First-principles data

Bi2CaTe4 (C2/m) (temperature: 300, mass of: Bi, mass: 45.0) was studied in Boltzmann equation in PET-MAD, on a structure that the potential relaxed and DFT didn't, with Bi's mass set to 45, where its orientationally averaged κ_ph at T = 300 K from the BTE with a machine-learned force field and an artificial mass for one element equals 2.14 W/m·K, its largest principal value of the MLIP-BTE lattice thermal conductivity tensor at 300 K after mass substitution on one element equals 3.02 W/m·K, its smallest principal value of the MLIP-based BTE lattice thermal conductivity tensor at 300 K with the mass of one element artificially altered equals 1.30 W/m·K, its ratio of κ_ph along the most conductive direction to that along the least conductive at 300 K with one element assigned a different mass (Boltzmann transport, ML force field) equals 2.32, its average isotopically pure lattice thermal conductivity at 300 K (BTE, machine-learning potential, atomic mass of one element changed) equals 2.15 W/m·K and its average phonon linewidth-to-frequency ratio at 300 K from the Boltzmann transport equation using a machine-learned potential with the mass of one element altered equals 2.68 %.
Within Boltzmann equation in PET-MAD, on a structure that the potential relaxed and DFT didn't, with In's mass set to 96, MgIn2O4 (magnesium indium oxide) (Fd-3m) (temperature: 300, mass of: In, mass: 96.0) is found to have an orientationally averaged κ_ph at T = 300 K from the BTE with a machine-learned force field and an artificial mass for one element of 25.29 W/m·K, a largest principal value of the MLIP-BTE lattice thermal conductivity tensor at 300 K after mass substitution on one element of 25.29 W/m·K, a smallest principal value of the MLIP-based BTE lattice thermal conductivity tensor at 300 K with the mass of one element artificially altered of 25.29 W/m·K, a ratio of κ_ph along the most conductive direction to that along the least conductive at 300 K with one element assigned a different mass (Boltzmann transport, ML force field) of 1.00, an average isotopically pure lattice thermal conductivity at 300 K (BTE, machine-learning potential, atomic mass of one element changed) of 25.40 W/m·K and an average phonon linewidth-to-frequency ratio at 300 K from the Boltzmann transport equation using a machine-learned potential with the mass of one element altered of 1.15 %.
NaO6ScSi2 (C2/c) (temperature: 300, mass of: Sc, mass: 91.2) was studied in Boltzmann equation in PET-MAD, on a structure that the potential relaxed and DFT didn't, with Sc's mass set to 91.2, where its orientationally averaged κ_ph at T = 300 K from the BTE with a machine-learned force field and an artificial mass for one element equals 5.07 W/m·K, its largest principal value of the MLIP-BTE lattice thermal conductivity tensor at 300 K after mass substitution on one element equals 6.96 W/m·K, its smallest principal value of the MLIP-based BTE lattice thermal conductivity tensor at 300 K with the mass of one element artificially altered equals 4.06 W/m·K, its ratio of κ_ph along the most conductive direction to that along the least conductive at 300 K with one element assigned a different mass (Boltzmann transport, ML force field) equals 1.71, its average isotopically pure lattice thermal conductivity at 300 K (BTE, machine-learning potential, atomic mass of one element changed) equals 5.08 W/m·K and its average phonon linewidth-to-frequency ratio at 300 K from the Boltzmann transport equation using a machine-learned potential with the mass of one element altered equals 2.02 %.
Sc2SnO5 (Cmcm) (temperature: 300, mass of: Sn, mass: 47.9) was studied in Boltzmann equation in PET-MAD, on a structure that the potential relaxed and DFT didn't, with Sn's mass set to 47.9, where its orientationally averaged κ_ph at T = 300 K from the BTE with a machine-learned force field and an artificial mass for one element equals 15.89 W/m·K, its largest principal value of the MLIP-BTE lattice thermal conductivity tensor at 300 K after mass substitution on one element equals 17.85 W/m·K, its smallest principal value of the MLIP-based BTE lattice thermal conductivity tensor at 300 K with the mass of one element artificially altered equals 12.84 W/m·K, its ratio of κ_ph along the most conductive direction to that along the least conductive at 300 K with one element assigned a different mass (Boltzmann transport, ML force field) equals 1.39, its average isotopically pure lattice thermal conductivity at 300 K (BTE, machine-learning potential, atomic mass of one element changed) equals 15.94 W/m·K and its average phonon linewidth-to-frequency ratio at 300 K from the Boltzmann transport equation using a machine-learned potential with the mass of one element altered equals 1.58 %.
Within Boltzmann equation in PET-MAD, on a structure that the potential relaxed and DFT didn't, with Sr's mass set to 207.2, La2SrTe4 (I-42d) (temperature: 300, mass of: Sr, mass: 207.2) is found to have an orientationally averaged κ_ph at T = 300 K from the BTE with a machine-learned force field and an artificial mass for one element of 0.85 W/m·K, a largest principal value of the MLIP-BTE lattice thermal conductivity tensor at 300 K after mass substitution on one element of 0.93 W/m·K, a smallest principal value of the MLIP-based BTE lattice thermal conductivity tensor at 300 K with the mass of one element artificially altered of 0.82 W/m·K, a ratio of κ_ph along the most conductive direction to that along the least conductive at 300 K with one element assigned a different mass (Boltzmann transport, ML force field) of 1.14, an average isotopically pure lattice thermal conductivity at 300 K (BTE, machine-learning potential, atomic mass of one element changed) of 0.86 W/m·K and an average phonon linewidth-to-frequency ratio at 300 K from the Boltzmann transport equation using a machine-learned potential with the mass of one element altered of 2.04 %.
Within Boltzmann equation in PET-MAD, on a structure that the potential relaxed and DFT didn't, with Te's mass set to 38, MgSc2Te4 (Fd-3m) (temperature: 300, mass of: Te, mass: 38.0) is found to have an orientationally averaged κ_ph at T = 300 K from the BTE with a machine-learned force field and an artificial mass for one element of 6.06 W/m·K, a largest principal value of the MLIP-BTE lattice thermal conductivity tensor at 300 K after mass substitution on one element of 6.06 W/m·K, a smallest principal value of the MLIP-based BTE lattice thermal conductivity tensor at 300 K with the mass of one element artificially altered of 6.06 W/m·K, a ratio of κ_ph along the most conductive direction to that along the least conductive at 300 K with one element assigned a different mass (Boltzmann transport, ML force field) of 1.00, an average isotopically pure lattice thermal conductivity at 300 K (BTE, machine-learning potential, atomic mass of one element changed) of 6.10 W/m·K and an average phonon linewidth-to-frequency ratio at 300 K from the Boltzmann transport equation using a machine-learned potential with the mass of one element altered of 1.24 %.